DFT results

H interstitial defect in amorphous InGaZnO₄, cooling rate = 270 K/ps, charge +1, hydroxyl O bonded to Zn at 2.09 Å and In at 2.18 and 2.23 Å, next O at 1.53 Å from H
functional: r2SCAN
remark: a learned potential made the glass; this method's wavenumbers just missed their lab check
harmonic vibrational frequency of the O-H stretch: 2564 cm^-1
O–H distance: 1.027 Å
net atomic charge of H from Bader analysis: 0.63 e